DFT results

[DFT (PBEsol)] zirconium oxide ZrO2 (Pca21, orthorhombic), +2% (100) biaxial strain, out-of-plane dimension fixed: mean distance to the nearest neighbour = 2.088 Å, shortest distance from O to its first shell of neighbours = 2.060 Å, longest distance from O to its first shell of neighbours = 2.298 Å
[DFT (PBEsol)] Fe2AlO4 spinel (Fd-3m), +2.4% shear strain between [001] and [110]: mean distance to the nearest neighbour = 1.874 Å, shortest distance from Fe to its first shell of neighbours = 2.065 Å, longest distance from Fe to its first shell of neighbours = 2.076 Å
[DFT (PBE)] WC-type MoP, shear strain of +1.12% between the [1-100] and [11-20] directions: mean distance to the nearest neighbour = 2.459 Å, shortest distance from P to its first shell of neighbours = 2.459 Å, longest distance from P to its first shell of neighbours = 2.465 Å
[DFT-LDA] lead zirconium tin oxide Pb2ZrSnO6 (R3m, rhombohedral), +1.6% (0001) biaxial strain, out-of-plane dimension fixed: mean distance to the nearest neighbour = 2.117 Å, shortest distance from Pb to its first shell of neighbours = 2.418 Å, longest distance from Pb to its first shell of neighbours = 2.450 Å
[DFT (PBEsol)] ordered Sc0.5In0.5N (P4/mmm, tetragonal), -1.5% [100] uniaxial strain, lateral dimensions fixed: mean distance to the nearest neighbour = 2.260 Å, shortest distance from N to its first shell of neighbours = 2.260 Å, longest distance from N to its first shell of neighbours = 2.304 Å
[DFT (PBEsol)] PtCdIn8 (C222), on the lattice of NiCdIn8: mean distance to the nearest neighbour = 2.757 Å, mean distance from the Pt site to its 8 nearest neighbours = 2.743 Å
[DFT (PBE)] ordered AlP0.75Sb0.25 (R3m, rhombohedral), +2% [0001] uniaxial strain, lateral dimensions fixed: mean distance to the nearest neighbour = 2.440 Å, shortest distance from Al to its first shell of neighbours = 2.409 Å, longest distance from Al to its first shell of neighbours = 2.712 Å
[r2SCAN meta-GGA] strontium zirconium tantalum oxide Sr2ZrTaO6 (P4/mmm, tetragonal), constrained to the Ba2ZrTaO6 lattice: mean distance to the nearest neighbour = 2.230 Å, mean distance from the Sr site to its 12 nearest neighbours = 2.936 Å
[DFT (PBEsol)] In2Al4PAs5 (P3m1), +5.4% shear strain between [1-100] and [11-20]: mean distance to the nearest neighbour = 2.637 Å, shortest distance from Al to its first shell of neighbours = 2.546 Å, longest distance from Al to its first shell of neighbours = 3.240 Å
[DFT (PBEsol)] PbSiGe2 (P3m1), +3% biaxial strain in the (0001) plane, other dimensions held: mean distance to the nearest neighbour = 2.538 Å, shortest distance from Si to its first shell of neighbours = 2.422 Å, longest distance from Si to its first shell of neighbours = 2.714 Å
[DFT (PBEsol)] WSSe, freestanding sheet, under an in-plane biaxial strain of +2%: mean distance to the nearest neighbour = 2.456 Å, height between the outermost atoms = 3.196 Å, shortest distance from W to its first shell of neighbours = 2.419 Å, longest distance from W to its first shell of neighbours = 2.530 Å
[DFT (PBEsol)] ZnGa6SiN8 (P-42m), +1.2% shear strain between [110] and [001]: mean distance to the nearest neighbour = 1.868 Å, shortest distance from Si to its first shell of neighbours = 1.771 Å, longest distance from Si to its first shell of neighbours = 1.776 Å
[DFT (PBEsol)] OsSbSe (P21/c, monoclinic), +2.4% (001) biaxial strain, out-of-plane dimension fixed: mean distance to the nearest neighbour = 2.536 Å, shortest distance from Se to its first shell of neighbours = 2.473 Å, longest distance from Se to its first shell of neighbours = 2.805 Å
[DFT (PBEsol)] intermetallic CuFe2Co2Ni7 (P-4m2, tetragonal), shear strain of +1.12% between the [110] and [001] directions: mean distance to the nearest neighbour = 2.426 Å, shortest distance from Cu to its first shell of neighbours = 2.470 Å, longest distance from Cu to its first shell of neighbours = 2.498 Å
[DFT (PBE)] LuH2Cl (P6/mmm, hexagonal), constrained to the YH2Cl lattice: mean distance to the nearest neighbour = 2.327 Å, mean distance from the Lu site to its 6 nearest neighbours = 2.223 Å
[DFT (PBEsol)] ordered PbSnS1.5Se0.5 (Pm, monoclinic), shear strain of +1.5% between the [010] and [100] directions: mean distance to the nearest neighbour = 2.865 Å, shortest distance from Sn to its first shell of neighbours = 2.795 Å, longest distance from Sn to its first shell of neighbours = 3.016 Å